Q: What does DFT (PBEsol) give for Ta4Co6RhCu (Cm) (-2.4% biaxial strain in (100), no Poisson relaxation)?
A: The mean nearest-neighbour distance is 2.423 angstrom, the shortest Co nearest-neighbour distance is 2.282 angstrom and the longest Co bond length in the first coordination shell is 2.917 angstrom.

Task: estimate the PET-MAD-S 1.6 (machine-learned potential) result for Hf3Mo3CN5 (P2/m).
Answer: heat of formation -1.00 eV/atom

Task: estimate the DFT (PBE) result for LaNi4Al8 (I4/mmm).
Answer: theoretical k-mesh bandgap (can be wider than the actual bandgap, values under 0.1 eV given as 0) 0.00 eV

Q: What does DFT (PBE) give for Ni2GeSi (Pmc2_1)?
A: The cell parameter a is 3.447 angstrom, the cell length b is 5.735 angstrom, the cell length c is 5.255 angstrom, the ρ is 6.973 g/cm³, the mean nearest-neighbour distance is 2.318 angstrom and the shortest Si nearest-neighbour distance is 2.290 angstrom.